Formula & Space group & System & lab value & Functional & Remark & Result \\
\hline
Ga$_{2}$CS & Cm & Ga-site Cd (3-fold site), (10$\bar{1}$0) biaxial strain ε$_{∥}$ = +3.6% (ordered-cell indexing), 1 of 16 sublattice sites & - & PBE+D4 & doubtful & net spin moment of the cell 0.000 μB; largest spin moment on one atom 0.000 μB \\
InBiTaSbO$_{8}$ & Cm & - & - & PBE & doubtful: it includes the strain energy of another functional's geometry & energy of mixing from Bi2TaSbO8 and In2TaSbO8 in the Cm structure 16.41 meV/atom \\
AgCuMn2Sb2 & P-4m2 & - & - & PBEsol & - & density of states within about 0.4 eV of the Fermi level 0.523 states/eV per atom; largest spin moment on one atom 3.536 μB \\
TiMoSe$_{2}$Te$_{2}$ & P$\bar{6}$m2 & neutral vacant Ti site, 24-atom host supercell & - & rev-vdW-DF2 & - & density of states within about 0.4 eV of the Fermi level 0.384 states/eV per atom \\
MoW$_{3}$Ge$_{4}$Si$_{4}$ & I4mm & - & - & rev-vdW-DF2 & - & density of states within about 0.4 eV of the Fermi level 0.205 states/eV per atom \\
In$_{6}$Te$_{3}$Se$_{2}$S & - & two-dimensional crystal & - & PBEsol & doubtful & electron affinity 4.1 eV \\
Pb3SiGe2Sn2 & Fmm2 & - & - & PBEsol & - & energy of formation 0.2 eV per atom \\
NaLiTaNbO$_{6}$ & R3 & - & - & PBE & - & mean electron mass 1.54 electron masses \\
aluminum nitride(11$\bar{2}$0) surface & - & thickness t = 11.0 Å & - & PET-OMat-S+D3(BJ) (machine-learned potential) & - & surface energy 2.7 J/m² \\
praseodymium(III) oxide(0001) surface & P$\bar{3}$m1 & thickness t = 5.9 Å & - & SevenNet-l3i5 (machine-learned potential) & - & surface energy 0.8 J/m² \\
Zr$_{3}$CN & R$\bar{3}$ & - & - & PET-OMat-S (machine-learned potential) & - & elastic constant C44 97.51 GPa \\
Zn$_{2}$SeTe(11$\bar{2}$0) surface & P3m1 & thickness t = 4.2 Å & bulk ZnSe0.5Te0.5 (alloy, F-43m): band gap = 2.3 eV & PBE & - & calculated smallest direct gap 2.648 eV \\